DFT results

NaCdF3 in R-3 by r2SCAN meta-GGA => density 4.47 g/cm³, cohesive energy 3.61 eV/atom
ZrPt2Zn in Fm-3m by r2SCAN meta-GGA => density 13.70 g/cm³, energy above competing phases 79 meV/atom, cohesive energy 5.53 eV/atom, states at Fermi level 0.46 per eV per atom
RbN3 in C2/m by r2SCAN+rVV10 => density 2.99 g/cm³, energy above competing phases 17 meV/atom, cohesive energy 4.03 eV/atom [lab value: RbN3 (tetragonal F5_2, I4/mcm): density = 2.787 g/cm³]
SrTl2In2 in I4/mmm by r2SCAN meta-GGA => density 7.82 g/cm³, energy above competing phases 76 meV/atom, cohesive energy 2.45 eV/atom, states at Fermi level 0.24 per eV per atom
CaNH in P4/nmm by rev-vdW-DF2 => density 2.44 g/cm³, energy above competing phases 137 meV/atom
LaAgSb2 in Imm2 by r2SCAN+rVV10 => density 7.70 g/cm³, cohesive energy 4.10 eV/atom, states at Fermi level 0.218 per eV per atom
Nb6HgPb in Pm-3 by r2SCAN meta-GGA => density 10.68 g/cm³, cohesive energy 5.16 eV/atom, states at Fermi level 1.339 per eV per atom
ZrBH in R-3m by DFT (PBE) => density 5.88 g/cm³, energy above competing phases 9 meV/atom, cohesive energy 5.69 eV/atom, states at Fermi level 0.13 per eV per atom